Simulation summary

crystal & case & theory & remark & interlayer separation Δz between cation planes 7 and 8 (plane 1 at the positive polar surface) [Å] \\
\hline
a free-standing (101) film of 8 cation layers cut from polar orthorhombic (Pca21) HfO2 & polar axis c, 1×2 cell, with 1 × (O²⁻ added on the positive face and O²⁻ taken off on the negative face) per 73 Å² cell & r2SCAN+rVV10 & not checked against measurements & 1.659 \\
substrate-free Hf$_{0.5}$Zr$_{0.5}$O$_{2}$ film with a thickness of 8 cation layers, cut parallel to the (101) plane of the polar Pca21 crystal & polar c axis, alternating Hf and Zr planes, 1×2 supercell, 1 F⁻ adsorbed on the positive surface and 1 O replaced by F on the negative surface per 74 Å² cell & r2SCAN+rVV10 & not checked against measurements & 1.629 \\